Simulation summary

Formula; Space group; Case; Theory; Remark; Result
α-AlF₃(01-12) with a single AlF₃ ad-unit; -; ligand transfer F* + AlCl3 → Cl* + AlFCl2, which hands Cl to the added Al atom (originally bonded to 5 F), A = 1.92 nm² per surface cell; r²SCAN+rVV10; "this method missed its lab check on barriers; a higher saddle may lie on the way; a lower path may exist; the barrier may be largely the molecule's release from another site"; "activation energy from the adsorbed state 1.98 eV; ETS − E_separated reactants -0.56 eV; Ea,rev (from the adsorbed products) 0.97 eV"
dried amorphous SiO2, with strained, exposed Si and 1.4 free OH per nm²; -; reaction O-H* + SiH3(NiPr2) → O-SiH3* + HNiPr2 (first ligand exchange), 1.45 nm² cell; transition-state theory on HSE06-D3(BJ)//r²SCAN+rVV10 with a ωB97M-V cluster correction; "r2SCAN+rVV10 missed its lab check on barriers; a more strongly bound state lies off this path; may bind too strongly, as part of the slab is held; one patch of a glass that a learned potential made; the gas binds more strongly elsewhere, from where a barrier would be higher"; "log10 of the first-order rate constant in s⁻¹ for barrier crossing from the adsorbed state at 100 °C 8.1; log10 of the first-order rate constant in s⁻¹ for barrier crossing from the adsorbed state at 200 °C 8.9; log10 of the first-order rate constant in s⁻¹ for barrier crossing from the adsorbed state at 300 °C 9.5; log10 of the first-order rate constant in s⁻¹ for barrier crossing from the adsorbed state at 400 °C 9.9"
stibnite antimony trisulfide; Pnma; lithium interstitial (Liᵢ); r²SCAN+rVV10 with HSE06 band edges; "the carriers may be the host's own; a lower state may be missing; a further charge may be stable"; sole stable charge state 1 e
amorphous In-Ga-Zn oxide (In:Ga:Zn = 2:1:3); -; "In atom (bonded to 6 O; to 5 O without the defect; 3.64 Å from the defect) at interstitial H (charge -1; as a hydroxyl; nearest metals Zn at 2.5 Å, Ga at 2.7 Å, Zn at 2.7 Å, In at 2.9 Å and In at 2.9 Å)"; LAK on r²SCAN geometries; "such values missed their lab check, which had only other elements; a learned potential made the glass; it may ionize in a larger cell; metals trap two of the electrons, and in HSE06 such forms are almost never as stable as charge +1; includes a lasting rearrangement of the glass"; C_Q(¹¹⁵In) -169 MHz
gallium aluminum phosphide (Ga₃AlP₄); P-43m; barium substituting for aluminum (BaAl), atomically ordered alloy; r²SCAN with HSE06 band edges; "a further charge may be stable; this method missed its lab check"; "maximum stable charge state 1 e; lowest thermodynamically stable charge state -1 e"
W(110)/a-SiO₂/W(110) MIM structure with 1.8 added oxygen atoms per nm²; -; "added O atom (bonded to 3 W at 1.99 to 2.13 Å; 1.2 Å outside the electrode's outer plane) at interstitial O (1.2 Å outside the electrode's outer plane) in a stack"; r²SCAN ΔSCF; "atoms' shifts narrowly missed their lab check; one small model of the interface; the stack has a lower, rebuilt form; the shift's zero is unsure by a few tenths of an eV"; O 1s XPS chemical shift from the mean binding energy 3–5.5 Å from the metal electrode in defect-free amorphous SiO₂ -2.19 eV
monoclinic zirconia; -; pair made of niobium substituting for zirconium and fluorine substituting for oxygen (NbZr–FO), charge 0, spin 1, on the O site with 3 Zr at a mean 2.09 Å, about C1 symmetry, nucleus: Nb with 6 O at 2.09 to 2.28 Å and 1 F at 2.22 Å, part of the defect and with the most spin; r²SCAN on HSE06 geometries; not checked against measurements; ⁹³Nb quadrupolar coupling constant (CQ) -44.1 MHz
amorphous Ga-Zn oxide (Ga:Zn = 1:2); -; "O atom (bonded to 3 Ga; to 2 Ga and 1 Zn without the defect; 2.44 Å from the defect) at an O vacancy (charge +2; the missing O was bonded to 1 Ga and 2 Zn; nearest metals Zn at 1.9 Å, Ga at 2.2 Å, Zn at 2.6 Å, Ga at 3.2 Å and Ga at 3.9 Å)"; LAK on r²SCAN geometries; "such values missed their lab check; a learned potential made the glass; includes a lasting rearrangement of the glass"; ¹⁷O C_Q 4.99 MHz
w-aluminum nitride; -; pair made of a nitrogen monovacancy and boron substituting for aluminum (VN–BAl), total magnetization (μB): 1 for q = -2, 0 for q = -3, metastable minimum for q = -2; DD-r²SCAN + one-dimensional multiphonon theory with HSE06 coupling; "it has rearranged away from the named sites; one charge is never the lowest (negative U); the same atoms are lower as another defect; such values missed their lab check badly, and real capture can be far faster"; electron capture cross-section σn at room temperature via direct multiphonon emission, defect charge q = -2 before capture 2.4e-19 cm²
InSb (F-43m) with Sn replacing 3.12% of the Sb atoms (4.5×10²⁰ cm⁻³); -; periodically repeated neutral dopants, r2SCAN+rVV10 lattice constants of the pristine host, site symmetry -43m; r2SCAN; not checked against measurements; "interatomic distance from Sn averaged over its first nearest neighbors (1NN) 2.770 Å; off-site displacement of the tin atom 0.00 Å; mean undoped-host bond length at the substitution site 2.824 Å"
HZO; Pc; pair made of tantalum substituting for hafnium and lanthanum substituting for hafnium (TaHf–LaHf), polar orthorhombic phase, Hf and Zr in alternate (001) planes, charge -1, spin 1/2, about C1 symmetry, nucleus: La with 8 O at 2.22 to 2.96 Å, part of the defect, 3.79 Å from the atom with the most spin; DD-PBE0 on HSE06 geometries; -; net spin within the atom's Voronoi cell 0.006 electrons
Si2N2O; Cmc21; Al on Si's site next to F on O's site, charge -1, spin 1/2, about C1 symmetry, nucleus: N with 2 Si at 1.69 to 1.70 Å and 1 Al at 1.87 Å, 3.72 Å from the atom with the most spin; HSE06; this charge is never the stable one; "¹⁴N Fermi contact hyperfine constant 17.6 MHz; nitrogen-14 anisotropic hyperfine parameter (A∥ − a)/2 1.51 MHz; ¹⁴N nuclear quadrupole coupling constant -1.86 MHz; ηQ 0.47; net spin within the atom's Voronoi cell 0.039 electrons; s contribution to the site's PAW-sphere spin magnetisation 0.006 electrons"
(001) SnF₄ surface; -; ligand transfer F* + GeCl4 → Cl* + GeFCl3, which hands Cl to a top Sn atom (originally bonded to 6 F), A = 1.65 nm² per surface cell; HSE06-D3(BJ)//r²SCAN+rVV10; not checked against measurements; "adsorption energy E_ads prior to reaction, with negative values for exothermic adsorption -0.36 eV; net reaction energy including product desorption, relative to the separated reactants -0.26 eV; reaction energy before product desorption, relative to the separated reactants -0.72 eV; desorption energy (E_des) of the gas-phase product 0.47 eV"
rutile tin dioxide; -; pair made of zinc substituting for tin and antimony substituting for tin (ZnSn–SbSn), charge +1, spin 1, about C1 symmetry, nucleus: Sb with 6 O at 1.94 to 2.03 Å, part of the defect, 4.97 Å from the atom with the most spin; r²SCAN on HSE06 geometries; "the isotropic part lacks core polarization; in a test radical the isotropic part was over 25% off the all-electron value"; "isotropic part of the ¹²¹Sb hyperfine tensor -6.69 MHz; axial hyperfine parameter b of ¹²¹Sb (A∥ = A_iso + 2b) 0.19 MHz"
amorphous InGaO_x (In/Ga = 1/1); -; "O atom (bonded to 2 In and 1 Ga; 2.78 Å from the defect) at an O vacancy holding two H (charge +2; as one H on metal and a hydroxyl; the missing O was bonded to 2 In and 1 Ga; nearest metals Ga at 1.8 Å, In at 2.3 Å, In at 2.9 Å, In at 3.7 Å and Ga at 3.7 Å)"; HSE06 on r²SCAN geometries; "such values missed their lab check; a learned potential made the glass"; ¹⁷O C_Q 6.26 MHz
(0001) surface of GaN with an F : top-Ga ratio of 3 : 4; -; etch step *GaF2 + HF(g) → *GaF2-F + H (on 1 N) (HF splitting its H-F bond), A = 1.05 nm² per surface cell; RPBE//r²SCAN+rVV10; "not checked against measurements; other bonds change too; the polar slab has an unscreened field; the product isn't quite the equation's"; reaction energy from the separated reactants to the product 0.34 eV